DFT results

r2SCAN predicts that Mn$_{2}$Rh$_{4}$GaGe (space group R$\bar{3}$m) has an elastic constant (C11) of 342 GPa, an elastic constant (C12) of 142 GPa, an elastic constant (C13) of 131 GPa, an elastic constant (C33) of 356 GPa, an elastic constant (C44) of 90.5 GPa and an elastic constant (C14) of -13.1 GPa. r2SCAN+rVV10 predicts that C10H9N3OS (space group P-1) has an elastic constant (C11) of 29.7 GPa, an elastic constant (C12) of 10.6 GPa, an elastic constant (C13) of 9.4 GPa, an elastic constant (C22) of 11.9 GPa, an elastic constant (C23) of 5.9 GPa and an elastic constant (C33) of 28.0 GPa.